Computed values

K2Na2OsO6 [C2/m]
functional: r2SCAN shifted to the HSE06 gap
long-wavelength refractive index: 2.12
electronic contribution to the dielectric constant: 4.50
index of refraction at 589 nm: 2.33
birefringence Δn at long wavelengths: 0.053
birefringence at 589 nm: 0.093
photon energy at which the direct absorption coefficient reaches 1 μm⁻¹: 2.81 eV

Sr3GaTi2O9 [P-3m1]
functional: DFT-r2SCAN
⟨V_Bader⟩(Sr): 15.5 Å³
⟨V_Bader⟩(Ga): 6.6 Å³
⟨V_Bader⟩(Ti): 6.6 Å³
⟨V_Bader⟩(O): 12.5 Å³

Zn5In2S8 [I-4m2]
functional: r2SCAN shifted to the HSE06 gap
long-wavelength refractive index: 2.33
electronic contribution to the dielectric constant: 5.43
index of refraction at 589 nm: 2.45
birefringence Δn at long wavelengths: 0.011
birefringence at 589 nm: 0.015
photon energy at which the direct absorption coefficient reaches 1 μm⁻¹: 2.71 eV

SrPtGeO6 [P-31c]
functional: DFT-r2SCAN
hydrostatic pressure coefficient of the energy gap: -6.1 meV/GPa
calculated volume deformation potential of the band gap a_V: 0.63 eV
calculated change in the smallest direct energy gap per unit volumetric strain: 0.64 eV
d ln μ/d ln V of the magnetic moment μ: 0.19
hydrostatic bulk modulus: 103 GPa